Calculated properties

* the reaction CHCHCH* → C2H2* + CH* on Si-terminated MnP-type RhSi(011) (axes b < a < c): r2SCAN+rVV10//rev-vdW-DF2 (remark: the same calculation in rev-vdW-DF2 missed its lab check) transition-state energy relative to the adsorbed reactant 2.20 eV
* hafnium zirconate [#65], interstitial zinc atom: DFT (r2SCAN) (remark: a lower state may be missing) unpaired electron count at charge +2 0.0, unpaired electron count at charge +1 1
* BaPd5 [P6/mmm], r2SCAN structure: HSE06 + Boltzmann transport with a constant mean free path (remark: not checked against measurements) three-axis average of the transverse orbital MR at a field-mean free path product of 100 T nm 2.1 %, three-axis average of the transverse orbital MR at a field-mean free path product of 1000 T nm 45 %, three-axis-averaged longitudinal orbital magnetoresistance at Bλ = 100 T·nm 1.1 %, three-axis-averaged longitudinal orbital magnetoresistance at Bλ = 1000 T·nm 16 %
* one Br atom on free-standing pristine monolayer h-BN, where it lands: HSE06-D3(BJ) on r2SCAN+rVV10 geometries total spin magnetic moment 1 μB, computed occupied–unoccupied gap at the Brillouin-zone centre (72-atom periodic sheet) 1.68 eV
* an isolated pair of neutral Cd and Ir atoms, lowest electronic state found, spin-unrestricted: scalar-relativistic r2SCAN N↑ − N↓ at 0.4 Å separation 3, N↑ − N↓ at 0.5 Å separation 3, N↑ − N↓ at 0.6 Å separation 1, N↑ − N↓ at 0.7 Å separation 1, N↑ − N↓ at 0.8 Å separation 1, N↑ − N↓ at 0.9 Å separation 1
* amorphous InGaZnO_x (In/Ga/Zn molar ratio 1/1/2), Ga atom (bonded to 4 O; 2.84 Å from the defect) at interstitial H (charge +1; as a hydroxyl; nearest metals Zn at 2.3 Å, In at 2.6 Å, In at 2.8 Å, Ga at 2.8 Å and Zn at 3.3 Å): HSE06 on r2SCAN geometries (remark: such values missed their lab check; a learned potential made the glass) ⁷¹Ga quadrupole coupling constant (C_Q) 13.3 MHz
* the reaction Al(N(CH3)2)2* + RuF5* → Al(N(CH3)2)2F* + RuF4* on Al-terminated RuAl(100): RPBE//rev-vdW-DF2 (remark: this method puts whole depositions too far uphill) reaction energy E_rxn, non-interacting separate adsorbates -2.53 eV
* α-quartz silicon(IV) oxide [#154], carbon–carbon complex (C_{Si}–C_{O}), charge +1, C1 symmetry, atom: the defect's C with the longer distance to its nearest O, with 1 O, 1 C and 1 Si as neighbours: DFT (r2SCAN) highest single-atom vibrational wavenumber with all other atoms frozen 1042 1/cm, single-atom vibrational frequency along the axis of intermediate stiffness with all other atoms frozen 951 1/cm, lowest vibrational wavenumber from the single-atom partial Hessian (all other atoms frozen) 455 1/cm
* isolated neutral Cd–In atom pair, lowest-energy electronic solution found, vs. two non-interacting atoms: scalar-relativistic ωB97M-V (remark: not checked against measurements) pair potential V(r) at r = 2.4 Å 0.592 eV, pair potential V(r) at r = 2.6 Å 0.072 eV, pair potential V(r) at r = 2.8 Å -0.143 eV
* amorphous MoO3 with 4.1 OH per nm² (a model of molybdenum's native oxide), reaction Ru(chd)(CO)3 → C9H7O3Ru* + H* (by C-H scission; Ru(chd)(CO)3 = tricarbonyl(1,3-cyclohexadiene)ruthenium), 1.46 nm² cell: HSE06-D3(BJ)//r2SCAN+rVV10 (remark: not checked against measurements; one patch of a glass that a learned potential made) reaction energy to the adsorbed products, relative to the separated reactants -0.99 eV
* ML GeSe (structure type: SnS), optimized after seeding polar displacements: DFT (r2SCAN) (remark: not checked against measurements) computed bandgap energy 1.80 eV
* Mo(NtBu)2(NMe2)2 adsorbed on 4H-SiC(0001), with one OH on each top Si atom, molecular adsorption, coverage 0.56 nm⁻²: r2SCAN+rVV10 (remark: an idealized termination) surface deformation energy 0.24 eV, adsorbate strain energy (distortion/interaction analysis) 0.29 eV, interaction term of the adsorption energy, with adsorbate and surface in their deformed geometries -1.41 eV, non-local van der Waals contribution to the adsorption energy -0.77 eV
* the transition state of the gas-phase ligand exchange Mo(CH2CHCH2)Cp(CO)2 + Zn(C2H5)2 → Mo(C2H5)Cp(CO)2 + Zn(CH2CHCH2)(C2H5), singlet path, step 1 of 2: ωB97X-D3(BJ) Zn–C separation for the bond created by the reaction 2.69 Å, Zn-C MBO (bond formed on reaction) 0.25
* zinc-blende CdS [F-43m], Y on Cd's site, with the pure elements as reservoirs: rev-vdW-DF2 with HSE06 band edges (remark: not checked against measurements) formation energy (E_F = E_g/2) -3.24 eV, energetically most favorable charge state, Fermi level halfway between VBM and CBM 1 e
* CO on GaN(0001) with 75% of top Ga sites capped by NH2 and 25% by NH3, molecular adsorption, coverage 0.95 nm⁻²: rev-vdW-DF2//r2SCAN+rVV10 (remark: not checked against measurements; the slab has an unscreened polarization field) E_slab+ads − E_slab − E_ads,free -0.11 eV
* Cl atom elimination from IrH2Cl2 upon gas-phase electron capture to leave the IrH2Cl⁻ anion: B2GP-PLYP-D3(BJ)//ωB97X-D3(BJ) (remark: not checked against measurements) E_th (thermochemical, 0 K) 0.87 eV
* polar orthorhombic (Pca21) ZrO2 with Y on 6.25% of the cation sites and compensating vacancies on 1.56% of the O sites, (111) film at -3% biaxial strain, one quasi-random Zr30Y2O63 cell, uniform polarization reversal through the tetragonal structure: r2SCAN+rVV10 (remark: this method missed its lab check; the path passes a structure below both polar states; real films switch at far lower fields) intrinsic coercive field from the maximum slope of the switching path, forward 8.7 MV/cm, intrinsic coercive field from max. dE/dP along the path, backward switching 7.1 MV/cm
* (411) twin boundary in rutile TiO2: hybrid DFT (HSE06) (remark: not checked against measurements; may depend on the cell's size; a lower structure may exist; the boundary is a wide layer) grain-boundary energy, γ_GB 1.047 J/m²
* gas-phase abstraction MoH2Cp2 + CH3 → MoHCp2 + CH4: transition-state theory with Eckart tunneling on r2SCAN-D4//ωB97X-D3(BJ) (remark: not checked against measurements) log₁₀[k_∞(100 °C)/(cm³ molec⁻¹ s⁻¹)] -12.5, log₁₀[k_∞(200 °C)/(cm³ molec⁻¹ s⁻¹)] -12.4, log₁₀[k_∞(300 °C)/(cm³ molec⁻¹ s⁻¹)] -12.3, log₁₀[k_∞(400 °C)/(cm³ molec⁻¹ s⁻¹)] -12.2
* Ga2O3 with an amorphous structure, O atom (neighbours Ga at 1.85 Å (which has 3 O), Ga at 1.91 Å (5 O), Ga at 1.95 Å (5 O); 2.91 Å from the defect) at an O vacancy (charge +1; the missing O was bonded to 3 Ga; nearest metals Ga at 1.7 Å, Ga at 2.0 Å, Ga at 2.3 Å, Ga at 3.1 Å and Ga at 3.6 Å): LAK on r2SCAN geometries (remark: not checked against measurements; a learned potential made the glass; this form is never the stable one in HSE06) ¹⁷O isotropic hyperfine coupling constant -53.5 MHz, smallest-magnitude principal value of the ¹⁷O hyperfine tensor -42.1 MHz, ¹⁷O HFC tensor principal value of intermediate magnitude -42.1 MHz, principal ¹⁷O HFCC (largest in magnitude) -76.5 MHz
* the gas-phase dissociation Co(allyl) → Co + allyl: B2GP-PLYP-D3(BJ)//ωB97X-D3(BJ) (remark: not checked against measurements) D_0 1.83 eV
* bare Ru(0001) surface, reaction [C4H9S]* + Ru(C6H6)(chd) → [C4H9S]Ru(C6H6)* + chd (Ru(C6H6)(chd) = (benzene)(1,3-cyclohexadiene)ruthenium) at a full inhibitor layer of butanethiol (bound by BuSH → C4H9S* + ½ H2; 5.7 per nm²), less one molecule per cell,, at a gas pressure of 10 Pa, in a 1.57 nm² simulation cell: transition-state theory on optB88-vdW//r2SCAN+rVV10 (remark: not checked against measurements; from a constrained structure, not a true saddle; with estimated vibrations) log10[k(250 °C)/s⁻¹] for the adsorbed precursor state reacting -23.3
* amorphous InGaZnO4 with a low mass density of 5.24 g cm⁻³, O atom (bonded to 1 In, 1 Ga and 1 Zn; 3.05 Å from the defect) at an O vacancy (charge +2; the missing O was bonded to 2 Ga and 1 Zn; nearest metals Zn at 2.3 Å, Ga at 2.5 Å, Ga at 2.7 Å, In at 3.3 Å and Ga at 3.8 Å): DFT (r2SCAN) (remark: such values missed their lab check; a learned potential made the glass; includes a lasting rearrangement of the glass) ¹⁷O quadrupolar coupling constant C_Q 5.27 MHz, asymmetry η_Q of the quadrupole coupling tensor 0.29
* Si(111) with one H on each top Si atom, etch step (*Si)SiF3 + F(g) → *Si• + SiF4(g) (F• breaking the last Si-Si back bond; once the site has reacted with 2 HF), surface unit cell of 1.15 nm²: r2SCAN+rVV10 (remark: this method missed its lab check on barriers; its electronic state is in doubt; no saddle was found; semilocal DFT tends to lower or remove radicals' barriers) overall barrier including desorption (largest rise from any state to a later one) 0.20 eV